Simulation summary

HSE06+D3 predicts that orthorhombic SeO2 [Pmc2_1, orthorhombic] (+0.75% biaxial strain parallel to (100)) has a calculated smallest valence-to-conduction band gap at the same k-point of 5.559 eV, a 50th-percentile optical transition energy of 9.159 eV, a ΔE vs. the undeformed cell of -0.054 meV per atom and an average of the two in-plane principal stresses (tension taken as positive) of 0.312 GPa.